Calculated properties

sapphire (Al2O3), Ta interstitial migration, path: the lowest for long-range travel along one line, charge +2 by PBEsol (remark: a rival form or path lies close; not checked against measurements) -> migration volume (positive if pressure raises the barrier) 2.1 Å³